{"compound": "Mo7 Ru1", "space_group": "Im-3m", "system": "in the V₇Ru lattice", "method": "GGA-PBEsol", "nearest-neighbor distance averaged over all atoms [Å]": 2.558, "average distance from the Mo site to its 8 nearest neighbors [Å]": 2.558}